Simulation summary

HISS predicts that N on O's site near the interface of amorphous HfO2 on amorphous InGa3Zn2O8 (0.6 Å into the amorphous InGa3Zn2O8 from interface 1) (remark: one site in one model; a metastable level in HSE06; the glass itself may hold the carrier; includes a wider rearrangement of the stack; the same calculation in HSE06 missed its lab check) has a trap energy ET − EV for the +1/0 transition, with respect to the a-InGa3Zn2O8 valence band of 3.47 eV. HSE06 hybrid DFT predicts that an O vacancy with 2 N in place of 2 O beside it near the interface of amorphous Al2O3 on amorphous InGa3Zn2O8 (0.3 Å into the amorphous InGa3Zn2O8 from interface 1) (remark: one site in one model; involves a charge at which two N have bonded as N2 or its anion; includes a wider rearrangement of the stack; this method missed its lab check) has a trap energy ET − EV for the +5/+3 transition, with respect to the a-InGa3Zn2O8 valence band of 2.02 eV.